DFT results

MS-PBEl predicts that a neutral W vacancy (site 2 of 2) in ZrW2O8 in Pmn21 (44-atom cell, from the pure elements) (remark: doubtful: it includes the strain energy of another functional's geometry) has a formation energy E_f of 12.72 eV.
HSE06 gives a neutral arsenic monovacancy (4-fold site) in tetragonal CsMg2Zn2As3 in P-4m2, tetragonal (32-atom cell, from the pure elements) (remark: doubtful: it includes the strain energy of another functional's geometry) a formation energy E_f of 2.67 eV.